First-principles data

[r²SCAN+rVV10] As₂Se₃ in non-crystalline form, reaction As-As + HCl → As-Cl + H-As of one molecule with one As-As bond, at one 2.55 Å bond picked for a low transition state, with the attacked As bonded to 2 Se and 1 As, and the leaving As to 1 Se and 2 As at angles of 85° and 101° to the bond (remark: not checked against measurements; a learned potential made the glass): pre-reactive complex energy relative to the separated reactants (free molecule and empty glass) = -0.46 eV